DFT results

Calculations on hexagonal Cu1 Te2 Zr6 (P-62m, No. 189) with GGA-PBEsol yield a lowest ω_opt(Γ) (< 0 if imaginary) of 100.5 cm^-1.

Calculations on the (110) face of tetragonal Al2 Nb1 Ni1 (P4/mmm, No. 123) (4.0-Å-thick slab) with GGA-PBEsol yield a surface energy σ of 1.9 J/m².

With GGA-PBEsol, we obtain for tetragonal Ag2 Mg4 Sr1 (P4_2/mnm, No. 136) (remark: without LO-TO splitting) a highest Γ-point phonon frequency of 282 cm^-1.

With r2SCAN+SOC, we obtain for Zr4CuC2N (R-3m) a DOS near E_F (about ±0.4 eV) of 0.462 states/eV per atom.

With DFT-LDA, we obtain for S substituting for Se in tetragonal Be2 Se1 Te1 (P-4m2, No. 115) (1 out of 16) a calculated max. energy gap near E_F of 1.715 eV and a calculated highest occupied to lowest unoccupied eigenvalue gap of 1.715 eV.

With HSE06 hybrid DFT, we obtain for a neutral Si-on-Al antisite defect in a sheet of Al1 P1 S1 Si1 (supercell of 48 atoms) a calculated max. energy gap near E_F of 2.189 eV and a largest local magnetic moment (spin contribution) of 0.034 μ_B.

With r2SCAN+D3(BJ), we obtain for Ce substituting for Ta (site 2 of 2) in 6R-TaS2 (R3m) (1 in 8) a length of lattice vector a of 3.418 Å, a c-axis length of 35.89 Å, an avg. dopant–NN distance (6 neighbors) of 2.657 Å and a relative change in mean atomic volume of 5.017 %.

With EAM (force field), we obtain for tetragonal Mo1 Pd1 Ta2 (P4/mmm, No. 123) (remark: without LO-TO splitting) a highest Γ-point phonon frequency of 176 cm^-1.

Calculations on tetragonal As1 Fe2 Ni1 (I4/mmm, No. 139) with PBEsol+DMFT yield a largest persistent d-electron local moment in the paramagnet of 2.047 μ_B and a largest instantaneous d-shell magnetic moment of 2.453 μ_B.

Calculations on the (10-10) face of rhombohedral Au4 Ca2 Mg1 Sr1 (R-3m, No. 166) (5.7-Å-thick slab) with HSE06 hybrid DFT (remark: doubtful) yield a DOS near E_F (about ±0.2 eV) of 0.512 states/eV per atom.

With HISS, we obtain for the (110) face of tetragonal As1 Ni1 O4 (I4_1md, No. 109) (13.2-Å-thick slab) a net magnetic moment μ of 0.2 μ_B/atom.

With HSE06 hybrid DFT, we obtain for rhombohedral Bi1 La3 O1 (R-3m, No. 166) a DOS near E_F (about ±0.4 eV) of 0.870 states/eV per atom.

Calculations on a neutral Sb-on-In antisite in InSbTe2 (P4/mmm) (32-atom cell, from the pure elements) with PET-OMat-S (machine-learned potential) yield a formation energy E_f of 0.5 eV.

With OFR2, we obtain for Ta substituting for Zr (8-fold site) in hexagonal Ni1 Sb3 Zr5 (P6_3/mcm, No. 193) (1 out of 20) (remark: doubtful: it includes the strain energy of another functional's geometry) a ΔE_sub of 1.3 eV.

With MS-PBEl, we obtain for a neutral Sn-on-Pd antisite defect in orthorhombic Ca2 Pd1 Rh1 Sn4 (Amm2, No. 38) (supercell of 32 atoms) a DOS near E_F (about ±0.4 eV) of 0.378 states/eV per atom.

Calculations on cubic potassium hexafluoronickelate (Fm-3m, No. 225) with r2SCAN meta-GGA yield a calculated min. direct gap of 2.529 eV.